Calculated properties

* V-Fe-Pd compound VFe4Pd15 (P4/mmm): r²SCAN average atomic basin volume of vanadium from Bader analysis 10.1 Å³, average atomic basin volume of iron from Bader analysis 10.8 Å³, average atomic basin volume of palladium from Bader analysis 15.7 Å³